- reconstructed, initially unterminated m-HfO$_2$(001) with S substituting for O (2.8 per nm²), recoil ejection of S from the surface, outermost S atom with 2 S-Hf bonds to the surface, recoil along the outward surface normal, 1.06 nm² cell, 0 K: r²SCAN (remark: not checked against measurements) energy to remove a neutral S atom to infinity without relaxation 7.90 eV
- bare p(2×2) buckled-dimer (100) surface of silicon modified by adding 13.5 hydrogen atoms per square nanometer, recoil ejection of H from the surface, hydrogen at the very top of the slab, attached through 1 H–Si bond, recoiling perpendicularly outward, 0 K, 1.18 nm² cell: r2SCAN+rVV10 on r2SCAN geometries (remark: the same calculation in r2SCAN missed its lab check on differences between elements' cohesive energies) energy to remove a neutral H atom to infinity without relaxation 3.83 eV
- α-cristobalite SiO$_2$(101) with 4.9 single silanols per nm² after addition of 4.9 HCl per nm², recoil ejection of HCl from the surface, kick to the intact HCl along the outward normal, no covalent anchoring, H sitting 0.34 Å lower than the highest atom, cell area 1.63 nm², 0 K: RPBE on r2SCAN geometries (remark: not checked against measurements) unrelaxed binding energy of HCl (cost of removal as a neutral unit, all atoms fixed) 0.37 eV